[DFT (PBEsol)] rutile TiO2 with 1 Ge for Ti in 8 formula units, (001) film at -2% biaxial strain, space group C2/m, the ideal rutile cell's axes a ≤ b (remark: the same calculation in PBEsol on the r2SCAN+rVV10 structure missed its lab check): ε∞ along a = 6.99, clamped-ion permittivity along the b axis = 6.99, ε∞ (E ∥ c) = 8.10
[PBEsol on r2SCAN+rVV10 geometries] layered Ruddlesden-Popper perovskite Ba3Zr2O7, (001) film at +2% biaxial strain, space group Cmcm, the ideal Ruddlesden-Popper cell's axes a ≤ b (remark: this method missed its lab check): ε∞ along a = 4.63, clamped-ion permittivity along the b axis = 4.63, ε∞ (E ∥ c) = 4.74
[PBEsol on r2SCAN+rVV10 geometries] anatase (TiO2)_8 containing 1 substitutional Ce at Ti positions, stress-free, space group Cmm2, the ideal anatase cell's axes a ≤ b (remark: this method missed its lab check; functionals give different space groups): ε∞ along a = 6.78, clamped-ion permittivity along the b axis = 6.52, ε∞ (E ∥ c) = 6.11
[DFT (LDA)] perovskite-phase SrTiO3 with Hf occupying 1 of the Ti sites in 4 formula units, stress-free, space group P1, pseudocubic axes a ≤ b ≤ c (remark: the same calculation in PBEsol on the r2SCAN+rVV10 structure missed its lab check; its symmetry isn't settled): ε∞ along a = 5.71, clamped-ion permittivity along the b axis = 5.70, ε∞ (E ∥ c) = 5.58
[DFT (LDA)] rs-MgO (16-f.u. supercell, 1 Mg replaced with Be), coherent (001) layer, biaxial misfit strain um = +1%, Cm phase, pseudo-cubic axes ordered a ≤ b (remark: the same calculation in PBEsol on the r2SCAN+rVV10 structure missed its lab check): ε∞ along a = 3.16, clamped-ion permittivity along the b axis = 3.16, ε∞ (E ∥ c) = 3.13
[PBEsol on r2SCAN+rVV10 geometries] anatase TiO2 with 2 Ta for Ti and 2 N for O in 8 formula units, lowest arrangement found, stress-free, space group P2221, the ideal anatase cell's axes a ≤ b (remark: this method missed its lab check): ε∞ along a = 7.14, clamped-ion permittivity along the b axis = 7.14, ε∞ (E ∥ c) = 6.66
[PBEsol on r2SCAN+rVV10 geometries] perovskite-phase BaZrO3 with Ca occupying 4 of the Ba sites in 8 formula units, one special quasirandom structure relaxed to zero stress, space group Pm, pseudocubic a ≤ b ≤ c (remark: this method missed its lab check): ε∞ along a = 4.84, clamped-ion permittivity along the b axis = 4.80, ε∞ (E ∥ c) = 4.85
[PBEsol on r2SCAN+rVV10 geometries] periodic stack of TiO2 and GeO2 (110) layers sharing one rutile lattice, 3 and 1 cation planes in turn, stress-free, space group Pmmm, the ideal rutile cell's axes a ≤ b (remark: this method missed its lab check): ε∞ along a = 6.51, clamped-ion permittivity along the b axis = 6.51, ε∞ (E ∥ c) = 7.84
[DFT (PBEsol)] perovskite CaTiO3 with 4 Y for Ca and 4 Al for Ti in 8 formula units, one quasi-random cell, stress-free, space group P1, pseudocubic axes a ≤ b ≤ c (remark: the same calculation in PBEsol on the r2SCAN+rVV10 structure missed its lab check): ε∞ along a = 5.03, clamped-ion permittivity along the b axis = 5.07, ε∞ (E ∥ c) = 5.02
[PBEsol on r2SCAN+rVV10 geometries] CdTiO3 in its perovskite form, stress-free, space group Pna21, pseudocubic axes a ≤ b ≤ c (remark: this method missed its lab check): ε∞ along a = 7.22, clamped-ion permittivity along the b axis = 7.22, ε∞ (E ∥ c) = 6.98
[DFT (PBEsol)] TiO2:Al,Ta (rutile, 1 Al_Ti + 1 Ta_Ti in 16 f.u.), lowest arrangement found, stress-free, space group Fmmm, the ideal rutile cell's axes a ≤ b (remark: the same calculation in PBEsol on the r2SCAN+rVV10 structure missed its lab check): ε∞ along a = 6.91, clamped-ion permittivity along the b axis = 6.91, ε∞ (E ∥ c) = 8.26
[PBEsol on r2SCAN+rVV10 geometries] rocksalt SrO/BaO (001) superlattice, alternating 3 and 1 cation layers, zero stress, space group P4/mmm, pseudocubic axes with a ≤ b (remark: this method missed its lab check): ε∞ along a = 3.98, clamped-ion permittivity along the b axis = 3.98, ε∞ (E ∥ c) = 3.97
[DFT (LDA)] rutile modification of TiO2, (001) film of I-4 symmetry, in-plane lattice interpolated 50% of the way from unstrained to WO2, rutile prototype axes a ≤ b (remark: the same calculation in PBEsol on the r2SCAN+rVV10 structure missed its lab check): ε∞ along a = 6.63, clamped-ion permittivity along the b axis = 6.63, ε∞ (E ∥ c) = 8.59
[PBEsol on r2SCAN+rVV10 geometries] perovskite BaTiO3 with 6 Zr for Ti in 8 formula units, one quasi-random cell, stress-free, space group P4mm, pseudocubic axes a ≤ b ≤ c (remark: this method missed its lab check; its symmetry isn't settled): ε∞ along a = 5.19, clamped-ion permittivity along the b axis = 5.19, ε∞ (E ∥ c) = 5.01
[PBEsol on r2SCAN+rVV10 geometries] perovskite-phase SrHfO3 with Ba occupying 6 of the Sr sites in 8 formula units, one special quasirandom structure relaxed to zero stress, space group P2/m, pseudocubic a ≤ b ≤ c (remark: this method missed its lab check; its symmetry isn't settled): ε∞ along a = 4.65, clamped-ion permittivity along the b axis = 4.65, ε∞ (E ∥ c) = 4.69
[DFT (PBEsol)] anatase-type TiO2–HfO2 superlattice with (100) stacking, 1 and 1 cation planes in turn, stress-free, space group P21/m, the ideal anatase cell's axes (remark: the same calculation in PBEsol on the r2SCAN+rVV10 structure missed its lab check): ε∞ along a = 5.11, clamped-ion permittivity along the b axis = 5.24, ε∞ (E ∥ c) = 4.88